Calculated properties

DFT-PBEsol gives monoclinic Nb6AlIn2C3 (space group Cm) a longitudinal speed of sound in a polycrystal of 6.486 km/s, a transverse speed of sound in a polycrystal of 3.821 km/s and an elastic Debye temperature of 510.2 K. PET-OMAD-S (machine-learned potential) predicts that Zr3In (space group Pm-3n) has a longitudinal speed of sound in a polycrystal of 4.276 km/s, a transverse speed of sound in a polycrystal of 2.054 km/s and an elastic Debye temperature of 246.7 K. PET-OMat-S (machine-learned potential) predicts that ZnSn2 (space group Fm-3m) has a longitudinal speed of sound in a polycrystal of 3.135 km/s, a transverse speed of sound in a polycrystal of 1.268 km/s and an elastic Debye temperature of 144.7 K. DFT-PBEsol gives monoclinic CdMgZnTe3 (space group Cc) a longitudinal speed of sound in a polycrystal of 3.503 km/s, a transverse speed of sound in a polycrystal of 1.745 km/s and an elastic Debye temperature of 184.2 K. DFT-PBEsol gives Ba2Sr2Mg4SiGe3 (space group I4mm) a longitudinal speed of sound in a polycrystal of 4.315 km/s, a transverse speed of sound in a polycrystal of 2.597 km/s and an elastic Debye temperature of 286.3 K. DFT-PBEsol gives monoclinic La3Tl3S3TeSe2 (space group Cm) a longitudinal speed of sound in a polycrystal of 3.132 km/s, a transverse speed of sound in a polycrystal of 1.712 km/s and an elastic Debye temperature of 182.2 K. DFT-PBEsol gives Nb2TaV3 (space group R-3m) a longitudinal speed of sound in a polycrystal of 5.269 km/s, a transverse speed of sound in a polycrystal of 2.178 km/s and an elastic Debye temperature of 293.3 K. DFT-PBEsol gives B4P2AsSb (space group Pmm2) a longitudinal speed of sound in a polycrystal of 8.181 km/s, a transverse speed of sound in a polycrystal of 5.213 km/s and an elastic Debye temperature of 716.7 K. DFT-PBEsol gives tetragonal Ba2Y2Li3Ag (space group I4mm) a longitudinal speed of sound in a polycrystal of 3.084 km/s, a transverse speed of sound in a polycrystal of 1.722 km/s and an elastic Debye temperature of 184.7 K. PET-OMat-S (machine-learned potential) predicts that cubic Ti2WPt (space group Fm-3m) has a longitudinal speed of sound in a polycrystal of 4.982 km/s, a transverse speed of sound in a polycrystal of 2.637 km/s and an elastic Debye temperature of 350.8 K. DFT-PBEsol gives cubic LaAg4In (space group F-43m) a longitudinal speed of sound in a polycrystal of 3.899 km/s, a transverse speed of sound in a polycrystal of 2.001 km/s and an elastic Debye temperature of 244.3 K. MACE-MPA-0 (machine-learned potential) gives Au7Si (space group Fm-3m) a longitudinal speed of sound in a polycrystal of 2.892 km/s, a transverse speed of sound in a polycrystal of 0.677 km/s and an elastic Debye temperature of 88.10 K.